According to rev-vdW-DF2, the loss of one H atom from adsorbed RuH(PF3)3 to the Ru(0001) surface, leaving Ru(PF3)3* and H* has a breaking Ru-H bond distance at the TS of 2.39 Å, a transition-state imaginary-mode wavenumber with immobile slab atoms, sign dropped of 44 cm^-1, a net Bader charge of the adsorbate at the transition state of -0.44 e and a ZPE correction to the forward barrier of -0.03 eV.